Computed values

tetragonal Zn<sub>5</sub>S<sub>4</sub>Te in I-4, #82 / DFT-LDA / directional harmonic mean hole mass ⟨1/m<sub>h</sub>*⟩⁻¹: 0.334 mₑ / arithmetic mean of the Voigt and Reuss shear moduli: 34.65 GPa / Young's modulus E in the Hill approximation: 90.62 GPa / c<sub>11</sub>: 117.2 GPa / c<sub>12</sub>: 54.71 GPa / c<sub>13</sub>: 64.03 GPa
monoclinic Pb<sub>4</sub>Br<sub>4</sub>ICl<sub>3</sub> in Cm, #8 / HSE06 hybrid DFT (remark: doubtful) / directional harmonic mean hole mass ⟨1/m<sub>h</sub>*⟩⁻¹: 1.833 mₑ
trigonal Cs<sub>2</sub>KAt<sub>3</sub> in P-3m1, #164 / DFT (PBEsol) / directional harmonic mean hole mass ⟨1/m<sub>h</sub>*⟩⁻¹: 1.037 mₑ / arithmetic mean of the Voigt and Reuss shear moduli: 4.31 GPa / Young's modulus E in the Hill approximation: 11.25 GPa / c<sub>11</sub>: 15.00 GPa / c<sub>12</sub>: 5.40 GPa
tetragonal IrTaO<sub>4</sub> in I4<sub>1</sub>md, #109 / OFR2 / directional harmonic mean hole mass ⟨1/m<sub>h</sub>*⟩⁻¹: 1.202 mₑ
trigonal Ga<sub>6</sub>N<sub>5</sub>As in P31m, #157 / DFT (PBEsol) / directional harmonic mean hole mass ⟨1/m<sub>h</sub>*⟩⁻¹: 0.338 mₑ / arithmetic mean of the Voigt and Reuss shear moduli: 86.55 GPa / Young's modulus E in the Hill approximation: 218.9 GPa / c<sub>11</sub>: 277.3 GPa / c<sub>12</sub>: 102.5 GPa
tetragonal MgInGaTe<sub>4</sub> in I-4, #82 / TASK / directional harmonic mean hole mass ⟨1/m<sub>h</sub>*⟩⁻¹: 0.325 mₑ
orthorhombic GaAl<sub>3</sub>P<sub>3</sub>N in Pmm2, #25 / WC / directional harmonic mean hole mass ⟨1/m<sub>h</sub>*⟩⁻¹: 0.313 mₑ
monoclinic TlMgInI<sub>2</sub>Br<sub>4</sub> in C2, #5 / TM / directional harmonic mean hole mass ⟨1/m<sub>h</sub>*⟩⁻¹: 0.856 mₑ
cubic NbRuP in F-43m, #216 / DFT (PBEsol) (remark: doubtful: the gap is so narrow that the bands may be inverted) / directional harmonic mean hole mass ⟨1/m<sub>h</sub>*⟩⁻¹: 0.616 mₑ
Cs4AuHCl2 in P2/m / LAK (remark: doubtful) / directional harmonic mean hole mass ⟨1/m<sub>h</sub>*⟩⁻¹: 4.723 mₑ
hexagonal KHIBr in P6<sub>3</sub>mc, #186 / rMGGAC / directional harmonic mean hole mass ⟨1/m<sub>h</sub>*⟩⁻¹: 2.610 mₑ
Cu2MgSiS3Te in Cm / r2SCAN meta-GGA (remark: doubtful) / directional harmonic mean hole mass ⟨1/m<sub>h</sub>*⟩⁻¹: 0.851 mₑ
tetragonal Cd<sub>3</sub>Mn<sub>2</sub>SeTe<sub>4</sub> in I-4m2, #119 / r2SCAN meta-GGA (remark: not the ground state) / directional harmonic mean hole mass ⟨1/m<sub>h</sub>*⟩⁻¹: 0.313 mₑ / maximum spin magnetic moment on a single atom: 4.543 μ_B
tetragonal In<sub>2</sub>Al<sub>5</sub>Sb<sub>7</sub> in I-4m2, #119 / DFT (PBEsol) / directional harmonic mean hole mass ⟨1/m<sub>h</sub>*⟩⁻¹: 0.133 mₑ / arithmetic mean of the Voigt and Reuss shear moduli: 26.33 GPa / Young's modulus E in the Hill approximation: 67.28 GPa / c<sub>11</sub>: 90.96 GPa / c<sub>12</sub>: 22.70 GPa
hexagonal CsCdSb in P6<sub>3</sub>/mmc, #194 / PBEsol+D3(BJ) (remark: doubtful: the gap is so narrow that the bands may be inverted) / directional harmonic mean hole mass ⟨1/m<sub>h</sub>*⟩⁻¹: 0.050 mₑ
trigonal Pb<sub>3</sub>Sn<sub>3</sub>S<sub>2</sub>Se<sub>4</sub> in P-3m1, #164 / LAK (remark: doubtful: the gap is so narrow that the bands may be inverted) / directional harmonic mean hole mass ⟨1/m<sub>h</sub>*⟩⁻¹: 0.122 mₑ
rhombohedral Mo<sub>3</sub>S<sub>5</sub>Se in R3, #146 / GFN1-xTB (tight binding) (remark: doubtful: it relaxed to a cell whose proportions differ from the given one's by over 8%) / directional harmonic mean hole mass ⟨1/m<sub>h</sub>*⟩⁻¹: 1.465 mₑ / arithmetic mean of the Voigt and Reuss shear moduli: 16.23 GPa / Young's modulus E in the Hill approximation: 43.72 GPa / c<sub>11</sub>: 128.8 GPa / c<sub>12</sub>: 42.43 GPa
monoclinic CsAg<sub>2</sub>Cl<sub>2</sub>I in P2<sub>1</sub>/m, #11 / DFT (PBEsol) (remark: doubtful) / directional harmonic mean hole mass ⟨1/m<sub>h</sub>*⟩⁻¹: 1.812 mₑ
trigonal Sr<sub>3</sub>CaTa<sub>2</sub>O<sub>9</sub> in P-3m1, #164 / r2SCAN meta-GGA (remark: doubtful) / directional harmonic mean hole mass ⟨1/m<sub>h</sub>*⟩⁻¹: 1.418 mₑ
B5N3P2 in Imm2 / r2SCAN meta-GGA / directional harmonic mean hole mass ⟨1/m<sub>h</sub>*⟩⁻¹: 0.356 mₑ / arithmetic mean of the Voigt and Reuss shear moduli: 240.5 GPa / Young's modulus E in the Hill approximation: 546.5 GPa / Poisson's ratio (Voigt–Reuss–Hill average): 0.136 / empirical-model Hv: 36.31 GPa
trigonal Al<sub>3</sub>As<sub>2</sub>P in P3m1, #156 / WC / directional harmonic mean hole mass ⟨1/m<sub>h</sub>*⟩⁻¹: 0.275 mₑ
monoclinic Zn<sub>2</sub>Cd<sub>2</sub>STe<sub>3</sub> in C2, #5 / HSEsol+SOC / directional harmonic mean hole mass ⟨1/m<sub>h</sub>*⟩⁻¹: 0.223 mₑ / mixing enthalpy with respect to I-42m Zn<sub>4</sub>STe<sub>3</sub> and I-42m Cd<sub>4</sub>STe<sub>3</sub>: 2.933 meV per atom
orthorhombic LaGaTeSe in Pmc2<sub>1</sub>, #26 / LMBJ / directional harmonic mean hole mass ⟨1/m<sub>h</sub>*⟩⁻¹: 0.303 mₑ
tetragonal AgCuPbSiTe<sub>4</sub> in I-4, #82 / DFT (PBEsol) / directional harmonic mean hole mass ⟨1/m<sub>h</sub>*⟩⁻¹: 0.331 mₑ
triclinic Fe<sub>2</sub>AsPTe<sub>2</sub> in P-1, #2 / DFT (PBEsol) (remark: doubtful) / directional harmonic mean hole mass ⟨1/m<sub>h</sub>*⟩⁻¹: 1.696 mₑ
hexagonal Zn<sub>3</sub>SeTe<sub>2</sub> in P6<sub>3</sub>mc, #186 / DFT (PBEsol) / directional harmonic mean hole mass ⟨1/m<sub>h</sub>*⟩⁻¹: 0.209 mₑ / arithmetic mean of the Voigt and Reuss shear moduli: 24.56 GPa / Young's modulus E in the Hill approximation: 63.93 GPa / c<sub>11</sub>: 88.10 GPa / c<sub>12</sub>: 39.72 GPa
cubic Ba<sub>2</sub>YAsO<sub>6</sub> in Fm-3m, #225 / DFT (PBEsol) (remark: doubtful) / directional harmonic mean hole mass ⟨1/m<sub>h</sub>*⟩⁻¹: 1.357 mₑ
rhombohedral Cs<sub>2</sub>AuBr in R-3m, #166 / WC (remark: doubtful) / directional harmonic mean hole mass ⟨1/m<sub>h</sub>*⟩⁻¹: 3.131 mₑ
tetragonal AlPS<sub>4</sub> in I-4, #82 / DFT-LDA (remark: doubtful) / directional harmonic mean hole mass ⟨1/m<sub>h</sub>*⟩⁻¹: 0.982 mₑ
trigonal NaAgPtH<sub>6</sub> in P312, #149 / DFT (PBEsol) / directional harmonic mean hole mass ⟨1/m<sub>h</sub>*⟩⁻¹: 0.558 mₑ / arithmetic mean of the Voigt and Reuss shear moduli: 8.36 GPa / Young's modulus E in the Hill approximation: 23.07 GPa / c<sub>11</sub>: 86.29 GPa / c<sub>12</sub>: 53.57 GPa
trigonal Na<sub>2</sub>RhO<sub>2</sub>F in P-3m1, #164 / DFT (PBEsol) (remark: doubtful) / directional harmonic mean hole mass ⟨1/m<sub>h</sub>*⟩⁻¹: 8.764 mₑ
monoclinic CaP<sub>2</sub>N<sub>4</sub> in Cc, #9 / r2SCAN meta-GGA / directional harmonic mean hole mass ⟨1/m<sub>h</sub>*⟩⁻¹: 1.236 mₑ